Computed values

1. SnH6S2Cl6 (space group P321), (0001) surface: r2SCAN+rVV10 ionization potential (IP) 7.33 eV
2. F5 Rb1 S1 (space group No. 62), (210) face: r2SCAN+rVV10 ionization potential (IP) 7.19 eV